At the LDA level, hexagonal B2NAs in P-6m2, #187 shows a formation energy of 0.6 eV/atom.